Simulation summary

DFT (r2SCAN) run on AlGa3P4 (space group #215), C(i), chemically ordered alloy (remark: the spin is unsure; a lower state may be missing) finished: local moment on the C atom (charge -1, in its PAW sphere) = 0.34 μB
DFT (r2SCAN) run on S3SeZn4 (space group #215), C(S), chemically ordered alloy (remark: the spin is unsure) finished: local moment on the C atom (charge -1, in its PAW sphere) = 0.32 μB